DFT results

Task: estimate the r2SCAN result for Zn at the Σ19(331)[1-10] STGB in fcc Cu (solute swapped for a Cu atom 0.9 Å from the plane of the boundary, one per 1.11 nm² of boundary area) (remark: this method missed its lab check).
Answer: dopant or impurity segregation energy, bulk Cu substitutional site as zero (negative if trapped) -0.05 eV